Computed values

## NH2⁻ + SnCl2 fragmentation channel in DEA to gaseous SnCl2(NH2)
r²SCAN-D4//ωB97X-D3(BJ) results
remark: not checked against measurements
thermochemical threshold at 0 K: 0.77 eV

## gas-phase ion-pair formation e⁻ + Zr(tBu)Cl3 → Zr(tBu)Cl2⁺ + Cl⁻ + e⁻
B2GP-PLYP-D3(BJ)//ωB97X-D3(BJ) results
remark: not checked against measurements
thermochemical threshold at 0 K: 8.12 eV

## gas-phase ion-pair formation e⁻ + TiCp(NH2)2 → TiCp(NH2)⁺ + NH2⁻ + e⁻
B2GP-PLYP-D3(BJ)//ωB97X-D3(BJ) results
remark: not checked against measurements
thermochemical threshold at 0 K: 9.23 eV

## gas-phase ion-pair formation e⁻ + Co(CO)(NO)(SMe2) → Co(NO)(SMe2)⁻ + CO⁺ + e⁻
r²SCAN-D4//ωB97X-D3(BJ) results
remark: not checked against measurements
thermochemical threshold at 0 K: 15.55 eV

## the gas-phase dissociative electron attachment e⁻ + SiF2(NHtBu) → SiF(NHtBu)⁻ + F
PBE0-D3(BJ)//ωB97X-D3(BJ) results
remark: not checked against measurements
thermochemical threshold at 0 K: 4.68 eV

## the gas-phase dissociative electron attachment e⁻ + BCl2(OiPr) → BCl2 + OiPr⁻
r²SCAN-D4//ωB97X-D3(BJ) results
remark: not checked against measurements
thermochemical threshold at 0 K: 3.87 eV

## gas-phase dissociative electron attachment e⁻ + NbO(OMe)2 → Nb(OMe)2⁻ + O
r²SCAN-D4//ωB97X-D3(BJ) results
remark: not checked against measurements
thermochemical threshold at 0 K: 7.05 eV

## SnCl3⁺ + F + 2e⁻ channel in electron ionization of gaseous SnFCl3
ωB97M-V//ωB97X-D3(BJ) results
remark: not checked against measurements
thermochemical threshold at 0 K: 13.27 eV

## the gas-phase ion-pair formation e⁻ + TaFCl3 → TaCl3⁺ + F⁻ + e⁻
CCSD(T)//ωB97X-D3(BJ) results
remark: not checked against measurements
thermochemical threshold at 0 K: 10.05 eV

## gas-phase EI fragmentation pathway MoSF4 + e⁻ → MoSF3 + F⁺ + 2e⁻
r²SCAN-D4//ωB97X-D3(BJ) results
remark: not checked against measurements
thermochemical threshold at 0 K: 22.26 eV

## the gas-phase dissociative electron attachment e⁻ + InBr3(CO) → InBr2(CO) + Br⁻
PBE0-D3(BJ)//ωB97X-D3(BJ) results
remark: not checked against measurements
thermochemical threshold at 0 K: -0.03 eV

## electron-attachment-induced NH2 loss from gas-phase Ta(NH2)4 giving Ta(NH2)3⁻
PBE0-D3(BJ)//ωB97X-D3(BJ) results
remark: not checked against measurements
thermochemical threshold at 0 K: 3.96 eV

## the gas-phase ion-pair formation e⁻ + SiCl(NH2) → Si(NH2)⁺ + Cl⁻ + e⁻
B2GP-PLYP-D3(BJ)//ωB97X-D3(BJ) results
remark: not checked against measurements
thermochemical threshold at 0 K: 7.73 eV

## gas-phase dissociative ionization e⁻ + MoCp2H2 → MoCp2H⁺ + H + 2 e⁻
PBE0-D3(BJ)//ωB97X-D3(BJ) results
remark: not checked against measurements
thermochemical threshold at 0 K: 8.69 eV

## gas-phase dissociative electron attachment e⁻ + Y(OMe)3 → Y(OMe)2 + OCH3⁻
ωB97M-V//ωB97X-D3(BJ) results
remark: not checked against measurements
thermochemical threshold at 0 K: 3.29 eV

## F-loss channel forming CoH⁻ in DEA to gaseous CoHF
CCSD(T)//ωB97X-D3(BJ) results
remark: not checked against measurements; a ground state's spin is unsure
thermochemical threshold at 0 K: 4.55 eV